Pd8W (I4/mmm) | LDA | calculated band gap 0.00 eV
CoRh4 (11-20) surface (R-3m), 5.3 Å thin film | r2SCAN | calculated band gap 0.00 eV
Zn2Cd3MgS6 (10-10) surface (P31m), 17.9 Å thin film | HSE12 | calculated band gap 3.32 eV
AsP3 (Pm), sheet, 4 layers | SCAN+rVV10 (remark: doubtful: the cells may differ in a second way, such as a distortion that only some of them made, so their differences needn't come from the stated change) | calculated band gap 0.00 eV
CoCu2Al4, (100) film, about 12 Å thick (on the ordered crystal's own axes), with Mg for the outermost Al | HSEsol | calculated band gap 0.00 eV
SnInAu (110) surface (F-43m), 11.7 Å thin film | r²SCAN+SOC | calculated band gap 0.00 eV
NaAlSe2 (C2/m), (001) surface, 11.3 Å film | HISS | calculated band gap 4.05 eV
NiIrSe4 (C2/m), sheet, number of layers: 1 | PBEsol+DMFT | calculated band gap 0.00 eV